## CaNiSiGe2 in I4mm, (100) face, 6.3 Å film
DFT-HSE06 results
remark: doubtful
N(E) within ~0.2 eV of E_F: 0.355 states/eV per atom

## ZrTiPd in P4/mmm
DFT-r2SCAN results
a-axis lattice constant: 3.189 Å
lattice parameter c: 10.63 Å

## Mo2RhCo5 in Amm2
HSEsol results
max. atomic spin moment m_s: 1.681 Bohr magnetons

## Hf4Mn in I4/m, neutral interstitial C (C_i), 25-atom cell, Hf-rich
MS0 results
remark: doubtful: it includes the strain energy of another functional's geometry
ΔE_f: -1.25 eV

## Sb4S3SeTe2 in Cm, Bi substituting for Sb (next to 6 Te), 1 in 12
r²SCAN0 results
computed widest gap in the density of states around E_F: 1.030 eV
computed electronic gap between occupied and empty levels: 1.030 eV

## LaGaGe in P3m1, neutral Ge vacancy defect (Vac_Ge), 24-atom cell
DFT-r2SCAN results
mean outward displacement of first-shell atoms from the defect site: -0.372 Å
maximum change in position of a host atom: 0.415 Å

## HfSeTe in Cm
r²SCAN+D3(BJ) results
a-axis lattice constant: 33.45 Å
b-axis lattice constant: 3.861 Å
lattice parameter c: 6.570 Å

## Mg14InBi in P4/mmm, neutral Mg vacancy (site 1 of 5), 32-atom cell
DFT-r2SCAN results
mean outward displacement of first-shell atoms from the defect site: -0.001 Å
maximum change in position of a host atom: 0.037 Å

## V5WRu4 in P4/mmm, (110) surface, 4.2 Å film
r²SCAN+SOC results
remark: doubtful
N(E) within ~0.2 eV of E_F: 0.925 states/eV per atom

## Rb5AgO2Te in P4/mmm, neutral Ag vacancy, 36-atom cell
DFT-HSE06 results
remark: doubtful
computed widest gap in the density of states around E_F: 0.802 eV

## CsCl-type RhIn in Pm-3m
DFT-HSE06 results
N(E) within ~0.4 eV of E_F: 0.407 states/eV per atom

## Mg2GaHg5Te8 in P1, close pair
r²SCAN+D4 results
remark: doubtful: it includes the strain energy of another functional's geometry
E(pair) − E(isolated defects): 0.444 eV

## NiCu3 in Pmmn
DFT-PBEsol results
heat of formation: 0.02 eV atom⁻¹

## Ta2NbV3N6 in P-6
DFT-PBEsol results
N(E) within ~0.4 eV of E_F: 0.273 states/eV per atom

## ScPtAl in Pnma, neutral native Al interstitial (Al_i), 24-atom cell
rSCAN results
N(E) within ~0.4 eV of E_F: 0.480 states/eV per atom

## MgGeN2 in I-42d
rev-vdW-DF2 results
harmonic mean of the directional hole effective masses: 0.562 m_0